YSi₃ (I4/mmm); DFT-LDA; density of states within about 0.4 eV of the Fermi energy: 0.381 states/eV per atom
Zr2MoCu (Fm-3m), neutral Mo vacancy, 32-atom cell; r2SCAN meta-GGA; density of states within about 0.4 eV of the Fermi energy: 0.745 states/eV per atom
MgPtAl₅ (P4/mmm), Mg_Pt×, 28-site supercell; optB88-vdW; density of states within about 0.4 eV of the Fermi energy: 0.350 states/eV per atom
SrCaRu₂O₆ (Amm2); DFT (PBEsol); density of states within about 0.4 eV of the Fermi energy: 0.667 states/eV per atom
ScCuGe (P6̄2m); vdW-DF3-opt2; density of states within about 0.4 eV of the Fermi energy: 0.231 states/eV per atom
InGa4PSb4 (R3m), neutral Ga interstitial, 30-atom cell; HSE06 hybrid DFT; density of states within about 0.4 eV of the Fermi energy: 0.165 states/eV per atom
ZrTiTa2Si8 (Amm2); HSE12; density of states within about 0.4 eV of the Fermi energy: 0.318 states/eV per atom
IrCuAl₂ (Fm3̄m), Ga_Al, on 1 of 16 sublattice sites; AM05; density of states within about 0.4 eV of the Fermi energy: 0.375 states/eV per atom